Computed values

According to r²SCAN+SOC, Cl substituting for Se in AuBa2Se (Cmcm) (1-in-8 replacement) has a mean density of states in a window of roughly ±0.4 eV centred on E_F of 0.568 states/eV per atom.